Simulation summary

With r²SCAN with half a core hole, we obtain for an O atom (of a hydroxyl; neighbours Zn at 1.94 Å (which has 4 O), In at 2.09 Å (5 O); H at 0.972 Å; 0.97 Å from the defect) at interstitial H (charge +1; as a hydroxyl; nearest metals In at 2.6 Å, Ga at 2.7 Å, Zn at 2.7 Å, Zn at 2.8 Å and Ga at 3.0 Å) in InGaZnO4 (amorphous) (1 eV broadening, energy scale calibrated to ZnO's measured peak) (remark: not checked against measurements; a learned potential made the glass) a σ_peak (O K-edge absorption, 1st of 3 peaks) of 0.79 Mb, an O K-edge absorption cross section at the 2nd of 3 peaks of 0.94 Mb and an O K-edge XAS peak height (absolute cross section, 3rd of 3 peaks) of 1.02 Mb.